DFT results

- monoclinic HfO2 in P21/c, In on Hf's site next to N on O's site, charge +1, spin 1/2, on the O site with 3 Hf at a mean 2.08 Å, about C1 symmetry, nucleus: O with 1 N at 1.39 Å and 3 Hf at 2.24 to 2.29 Å, 1.39 Å from the atom with the most spin: DD-PBE0 on HSE06 geometries isotropic ¹⁷O hyperfine coupling a -11.9 MHz, axial ¹⁷O hyperfine coupling b (A∥ = a + 2b) -21.3 MHz, quadrupole coupling eQVzz/h of ¹⁷O -11.5 MHz, net spin on the atom (in its Voronoi cell) 0.113 electrons